trigonal TiTaTe4 (space group P-3m1) by r2SCAN+rVV10 -> product of resistivity and electron mean free path along the least favourable axis 95.9 ×10⁻¹⁶ Ω m²
tetragonal Ir4Pt (space group I4/m) by r²SCAN (remark: metallic, and in good metals electrons carry most of the heat) -> Pugh's ratio B/G 1.77, longitudinal wave speed cL 5.29 km s⁻¹, shear sound velocity 3.00 km s⁻¹, vm 3.34 km s⁻¹, θ_Debye 409 K, theoretical minimum κL 1.1 W/m·K
rhombohedral Cs3Sc3NpSe8 (space group R-3m) by r2SCAN+rVV10 -> Vzz(Cs) -14.7 ×10²¹ V/m², EFG asymmetry parameter η at the Cs site 0.61, abs(CQ) for Cs 1.22 MHz, highest-frequency Cs NQR line 0.251 MHz, Vzz(Sc) -0.29 ×10²¹ V/m², EFG asymmetry parameter η at the Sc site 0.48
tetragonal SrZn2Ga2 (space group I4/mmm) by r²SCAN -> heat of formation -0.4 eV per atom